Computed values

formula & space group & system & theory & remark & result \\
\hline
MgYAlGe$_2$ & P3m1 & (11$\bar{2}$0) slab, thickness t = 4.2 Å & r²SCAN & - & mean nearest-neighbour (NN) spacing 2.601 Å; film thickness (nucleus to nucleus) 2.415 Å; minimum interatomic distance 2.497 Å \\
La$_3$Bi$_2$S & P$\bar{3}$m1 & (11$\bar{2}$0) slab, thickness t = 8.9 Å & r2SCAN+SOC & - & electronic density of states near the Fermi level (within about 0.2 eV) 0.408 states/eV per atom \\
Ti2Pt2InBi & I-42d & - & rMS-RPBEl & doubtful: it includes the strain energy of another functional's geometry & ΔE$_f$ -0.7 eV atom⁻¹ \\
CuCr2O4 & Fd-3m & neutral O interstitial, 28-atom cell & SOGGA & - & electronic density of states near the Fermi level (within about 0.4 eV) 0.505 states/eV per atom; near-E$_F$ spin polarization 97.95 %; net spin magnetic moment per cell 20 Bohr magnetons; max. atomic spin moment m$_s$ 2.644 Bohr magnetons \\
RbLiHgF$_6$ & P312 & neutral F interstitial, pure-element reservoirs, 27-atom supercell & HSE06 & doubtful: it includes the strain energy of another functional's geometry & formation energy -1.1 eV \\
TaIrRhZn & I$\bar{4}$m2 & Ga substitutional on Zn, 20% Ga substitution & r2SCAN+SOC & - & electronic density of states near the Fermi level (within about 0.4 eV) 0.295 states/eV per atom \\
Sc2BiSe & C2/m & - & PET-MAD-S 1.6 (machine-learned potential) & - & Voigt–Reuss–Hill shear modulus 38.51 GPa; Young's modulus E in the Hill approximation 95.99 GPa; Poisson's ratio ν$_H$ in the Hill approximation 0.246; aggregate compressional wave velocity V$_P$ 4.137 km/s; polycrystalline transverse sound velocity 2.401 km/s; Debye temperature derived from elastic moduli 277.0 K \\
Co$_2$Ge (dicobalt germanide) & Pnma & - & r²SCAN & - & atomic volume 11 A^3/atom \\
GaSb (gallium antimonide) & - & Pt substitutional on Ga, sublattice concentration 1/16 & r2SCAN+rVV10 & doubtful & substitution energy E$_{sub}$ 0.7 eV \\
Zr$_3$RuZn$_2$ & P$\bar{3}$m1 & Ni substitutional on Zn, sublattice concentration 1/12 & PBEsol & - & computed gap between the highest occupied and lowest unoccupied levels 0.000 eV \\
Rh$_4$CoNi$_4$ & I4/mmm & (100) slab, thickness t = 7.6 Å & PBEsol & - & mean nearest-neighbour (NN) spacing 2.446 Å; film thickness (nucleus to nucleus) 6.400 Å; minimum interatomic distance 2.375 Å \\
SrNbO3 & I4/mcm & neutral O vacancy (6-fold site), 40-atom cell, from the pure elements & HSE06 & doubtful: it includes the strain energy of another functional's geometry & formation energy 6.2 eV \\
ZrRhCuSi$_2$ & I$\bar{4}$m2 & neutral Zr antisite on the Cu site, pure-element reservoirs, 25-atom supercell & PET-OMat-S (machine-learned potential) & - & formation energy 0.6 eV \\
In$_5$NP$_3$As & Cm & (010) slab, thickness t = 8.1 Å & r2SCAN+D3(BJ) & - & computed VBM–CBM gap 1.3 eV \\
Hf$_2$TaPt$_9$ & P4/mmm & Zr substitutional on Hf, sublattice concentration 1/4 & MACE-MPA-0 (machine-learned potential) & - & substitution energy E$_{sub}$ 0.3 eV \\
Rb$_3$MgH$_5$ & I4/mcm & Bi substitutional on Mg, sublattice concentration 1/4 & r²SCAN & - & a-axis lattice constant 7.979 Å; lattice parameter c 12.52 Å; average distance from the dopant site to its 4 nearest neighbors 2.135 Å; ΔV$_{atom}$/V$_{atom}$ 4.181 % \\